B on Al's site next to Mg on Al's site in wurtzite AlN [P63mc] (charge +1, spin 1, about Cs symmetry, nucleus: Al with 4 N at 1.87 to 1.91 Å, 5.88 Å from the atom with the most spin, mean of 2 alike) was studied in DD-PBE0 on HSE06 geometries, where its quadrupole coupling eQVzz/h of ²⁷Al equals 5.34 MHz and its net spin on the atom (in its Voronoi cell) equals -0.004 electrons.
A complex of a F atom occupying an O lattice site and a Zn atom occupying an Al lattice site in sapphire (Al2O3) (charge -1, spin 1/2, about C1 symmetry, nucleus: Al with 6 O at 1.85 to 1.98 Å, 4.71 Å from the atom with the most spin) was studied in HSE06 (remark: this charge is never the stable one), where its quadrupole coupling eQVzz/h of ²⁷Al equals 2.13 MHz, its field-gradient asymmetry η equals 0.36, its net spin on the atom (in its Voronoi cell) equals 0.009 electrons, its net s spin on the atom (in its PAW sphere) equals 0.005 electrons, its net p spin on the atom (in its PAW sphere) equals 0.003 electrons and its net d spin on the atom (in its PAW sphere) equals 0.001 electrons.